First-principles data

monoclinic LiAgAu$_{2}$Ti$_{2}$O$_{6}$ (C2) by r²SCAN => formation energy -2.0 eV/atom
Ta5Ni6Sn6 (Cm) by r²SCAN => formation energy -0.2 eV/atom
Ti2ZnSb3 (Fmm2) by r²SCAN => shear modulus 26 GPa, Young's modulus 70 GPa
LiAgHgGeSe4 (I-4) by r2SCAN+rVV10 => formation energy -0.5 eV/atom